First-principles data

r2SCAN run on Al (Fm-3m, cubic), (111) cleavage through a layer of substitutional Ti on Al sites, titanium sheet concentration 3.63/nm², equivalent to 1 in every 4 primitive planar cells, neutral supercell, split at an interlayer distance of 2.30 Å finished: rigid decohesion energy at an opening of 0.25 Å = 0.160 J m-2, rigid decohesion energy at an opening of 0.45 Å = 0.432 J m-2, rigid decohesion energy at an opening of 0.52 Å = 0.538 J m-2, rigid decohesion energy at an opening of 0.65 Å = 0.732 J m-2, rigid decohesion energy at an opening of 0.9 Å = 1.068 J m-2, rigid decohesion energy at an opening of 1.4 Å = 1.551 J m-2
r2SCAN run on BaTiO3 (P4mm, tetragonal), brittle cleavage parallel to the (100) crystallographic plane, tetragonal perovskite structure, cut between atomic planes 1.99 Å apart, with Ti and O outermost on one side and Ba and O on the other (remark: in r2SCAN the structure is unstable, or nearly so, even before it's strained; may depend on the slab's thickness) finished: rigid separation energy in the large-separation limit = 2.549 J m-2
r2SCAN run on CaF2 (Fm-3m, cubic), brittle cleavage parallel to the (311) crystallographic plane, fluorite structure, corrugated cleavage with faces interlocking by 0.82 Å, both F-terminated (remark: this cut was chosen for its relaxed work, and a flat one may break fewer bonds) finished: rigid decohesion energy at an opening of 0.15 Å = 0.070 J m-2, rigid decohesion energy at an opening of 0.3 Å = 0.233 J m-2, rigid decohesion energy at an opening of 0.45 Å = 0.440 J m-2, rigid decohesion energy at an opening of 0.53 Å = 0.558 J m-2, rigid decohesion energy at an opening of 0.6 Å = 0.661 J m-2, rigid decohesion energy at an opening of 0.8 Å = 0.947 J m-2
r2SCAN run on Cu (Fm-3m, cubic), (111) cleavage with N occupying interstitial sites on the fracture plane, nitrogen sheet concentration 4.52/nm², equivalent to 1 in every 4 primitive planar cells, neutral supercell, split at an interlayer distance of 2.06 Å finished: rigid decohesion energy at an opening of 2.2 Å = 2.711 J m-2, rigid separation energy in the large-separation limit = 2.942 J m-2
r2SCAN run on HfN (Fm-3m, cubic), brittle cleavage parallel to the (100) crystallographic plane, both surfaces Hf–N terminated, initial interplanar distance 2.26 Å at the cleavage plane finished: rigid decohesion energy at an opening of 0.15 Å = 0.191 J m-2, rigid decohesion energy at an opening of 0.3 Å = 0.613 J m-2, rigid decohesion energy at an opening of 0.45 Å = 1.106 J m-2, rigid decohesion energy at an opening of 0.6 Å = 1.585 J m-2, rigid decohesion energy at an opening of 0.8 Å = 2.140 J m-2, rigid decohesion energy at an opening of 1.05 Å = 2.654 J m-2
r2SCAN run on TiN (Fm-3m), cleavage on the (110) plane, cut between atomic planes 1.50 Å apart, with Ti and N outermost on both sides (remark: r2SCAN probably overstates the clean faces' magnetism) finished: rigid decohesion energy at an opening of 0.15 Å = 0.219 J m-2, rigid decohesion energy at an opening of 0.3 Å = 0.738 J m-2, rigid decohesion energy at an opening of 0.45 Å = 1.400 J m-2, rigid decohesion energy at an opening of 0.54 Å = 1.822 J m-2, rigid decohesion energy at an opening of 0.6 Å = 2.104 J m-2, rigid decohesion energy at an opening of 0.8 Å = 3.010 J m-2
PBEsol run on Co (P63/mmc, hexagonal), (0001) cleavage through a layer of substitutional Te on Co sites, tellurium sheet concentration 4.78/nm², equivalent to 1 in every 4 primitive planar cells, neutral supercell, split at an interlayer distance of 1.98 Å finished: rigid decohesion energy at an opening of 0.25 Å = 0.340 J m-2, rigid decohesion energy at an opening of 0.45 Å = 0.854 J m-2, rigid decohesion energy at an opening of 0.49 Å = 0.964 J m-2, rigid decohesion energy at an opening of 0.65 Å = 1.399 J m-2, rigid decohesion energy at an opening of 0.9 Å = 2.009 J m-2, rigid decohesion energy at an opening of 1.4 Å = 2.874 J m-2
r2SCAN run on AlN (P63mc, hexagonal), brittle cleavage parallel to the (01-12) crystallographic plane, wurtzite structure, a corrugated cut whose sides interlock by 0.61 Å, with N outermost on both sides (remark: this cut was chosen for its relaxed work, and a flat one may break fewer bonds) finished: rigid decohesion energy at an opening of 1.05 Å = 5.151 J m-2, rigid decohesion energy at an opening of 1.4 Å = 6.760 J m-2, rigid decohesion energy at an opening of 1.9 Å = 7.918 J m-2, rigid decohesion energy at an opening of 2.6 Å = 8.507 J m-2, rigid decohesion energy at an opening of 3.6 Å = 8.874 J m-2
r2SCAN run on Si (Fd-3m), cleavage through a sheet of In on Si sites in the (111) plane, 1.95 In per nm² or 1 per 4 primitive cells of the plane, neutral cell, cut between atomic planes 2.36 Å apart finished: rigid decohesion energy at an opening of 0.25 Å = 0.234 J m-2, rigid decohesion energy at an opening of 0.45 Å = 0.603 J m-2, rigid decohesion energy at an opening of 0.6 Å = 0.912 J m-2, rigid decohesion energy at an opening of 0.65 Å = 1.016 J m-2, rigid decohesion energy at an opening of 0.9 Å = 1.518 J m-2, rigid decohesion energy at an opening of 1.4 Å = 2.345 J m-2
r2SCAN run on TiSi2 (Fddd, orthorhombic), brittle cleavage parallel to the (100) crystallographic plane, C54, lattice parameters b < a < c, cleaved between adjacent Si planes spaced 0.62 Å apart (remark: r2SCAN probably overstates the clean faces' magnetism) finished: rigid decohesion energy at an opening of 1.05 Å = 2.233 J m-2, rigid decohesion energy at an opening of 1.4 Å = 2.966 J m-2, rigid decohesion energy at an opening of 1.9 Å = 3.607 J m-2, rigid decohesion energy at an opening of 2.6 Å = 3.938 J m-2, rigid decohesion energy at an opening of 3.6 Å = 4.081 J m-2, rigid separation energy in the large-separation limit = 4.146 J m-2
r2SCAN run on Ga2O3 (C2/m, monoclinic), brittle cleavage parallel to the (-111) crystallographic plane, isostructural with β-Ga2O3, a > c > b, 104° between a and c, split at a 0.30 Å gap between atomic planes, exposing oxygen on each side finished: rigid decohesion energy at an opening of 0.15 Å = 0.189 J m-2, rigid decohesion energy at an opening of 0.3 Å = 0.607 J m-2, rigid decohesion energy at an opening of 0.45 Å = 1.105 J m-2, rigid decohesion energy at an opening of 0.6 Å = 1.602 J m-2, rigid decohesion energy at an opening of 0.8 Å = 2.200 J m-2, rigid decohesion energy at an opening of 1.05 Å = 2.802 J m-2
r2SCAN run on Pt (Fm-3m, cubic), brittle cleavage parallel to the (110) crystallographic plane, cut across the 1.39 Å interlayer gap (remark: a lower, probably false magnetic state was set aside) finished: rigid decohesion energy at an opening of 0.15 Å = 0.128 J m-2, rigid decohesion energy at an opening of 0.3 Å = 0.425 J m-2, rigid decohesion energy at an opening of 0.45 Å = 0.805 J m-2, rigid decohesion energy at an opening of 0.6 Å = 1.215 J m-2, rigid decohesion energy at an opening of 0.8 Å = 1.761 J m-2, rigid decohesion energy at an opening of 1.05 Å = 2.387 J m-2
r2SCAN run on Al3Sc (Pm-3m, cubic), brittle cleavage parallel to the (100) crystallographic plane, L12 structure, cut between atomic planes 2.04 Å apart, with Al and Sc outermost on one side and Al on the other finished: rigid decohesion energy at an opening of 0.15 Å = 0.077 J m-2, rigid decohesion energy at an opening of 0.3 Å = 0.275 J m-2, rigid decohesion energy at an opening of 0.45 Å = 0.548 J m-2, rigid decohesion energy at an opening of 0.6 Å = 0.861 J m-2, rigid decohesion energy at an opening of 0.67 Å = 1.012 J m-2, rigid decohesion energy at an opening of 0.8 Å = 1.291 J m-2
r2SCAN run on Ru (P63/mmc, hexagonal), brittle cleavage parallel to the (11-20) crystallographic plane, cut across the 1.35 Å interlayer gap (remark: r2SCAN probably overstates the clean faces' magnetism) finished: rigid decohesion energy at an opening of 1.4 Å = 5.023 J m-2, rigid decohesion energy at an opening of 1.9 Å = 5.995 J m-2, rigid decohesion energy at an opening of 2.6 Å = 6.748 J m-2, rigid decohesion energy at an opening of 3.6 Å = 7.165 J m-2, rigid separation energy in the large-separation limit = 7.306 J m-2
r2SCAN run on Rh (Fm-3m, cubic), brittle cleavage parallel to the (110) crystallographic plane, cut across the 1.34 Å interlayer gap (remark: r2SCAN probably overstates the clean faces' magnetism) finished: rigid decohesion energy at an opening of 0.15 Å = 0.160 J m-2, rigid decohesion energy at an opening of 0.3 Å = 0.535 J m-2, rigid decohesion energy at an opening of 0.45 Å = 1.010 J m-2, rigid decohesion energy at an opening of 0.55 Å = 1.345 J m-2, rigid decohesion energy at an opening of 0.6 Å = 1.514 J m-2, rigid decohesion energy at an opening of 0.8 Å = 2.169 J m-2
r2SCAN run on Si3N4 (P63/m, hexagonal), brittle cleavage parallel to the (11-20) crystallographic plane, isostructural with β-Si3N4, separated so that each half keeps part of one atomic layer, exposing nitrogen on each side (remark: this cut was chosen for its relaxed work, and a flat one may break fewer bonds) finished: rigid decohesion energy at an opening of 0.15 Å = 0.321 J m-2, rigid decohesion energy at an opening of 0.3 Å = 1.040 J m-2, rigid decohesion energy at an opening of 0.45 Å = 1.913 J m-2, rigid decohesion energy at an opening of 0.6 Å = 2.806 J m-2, rigid decohesion energy at an opening of 0.8 Å = 3.915 J m-2, rigid decohesion energy at an opening of 1.05 Å = 5.084 J m-2